[optB88-vdW//rev-vdW-DF2] W(C₆H₆)₂/CH₃OH process for W, W(C₆H₆)₂(g) + 9 CH₃OH(g) → W(s) + 9 CO(g) + 12 CH₄(g) (remark: this method missed its lab check, putting depositions too far uphill): ZPE-uncorrected reaction energy (electronic energies only) = -1.83 eV, reaction free energy at 200 °C with each gas at 1 bar = -10.47 eV, reaction free energy at 300 °C with each gas at 1 bar = -12.02 eV, reaction free energy at 400 °C with each gas at 1 bar = -13.55 eV